| Formula | Symmetry | Functional | Calculated bandgap [eV] |
|---|---|---|---|
| Nb6TeSe | Pm-3, cubic | r2SCAN meta-GGA | 0.00 |